Computed values

Crystal  Symmetry  System  Theory  Remark  Result
monoclinic Zr$_{5}$Ta$_{3}$Co$_{2}$Ni$_{2}$  Cm, no. 8  -  SOGGA11  -  DOS near E$_{F}$ (about ±0.4 eV) 1.077 states/eV per atom
triclinic Sr$_{4}$Zn$_{3}$SF$_{13}$  P1, no. 1  far pair  HSE06  doubtful: the reference from which the result counts may be unsound  pair association energy (negative favors association) -1.069 eV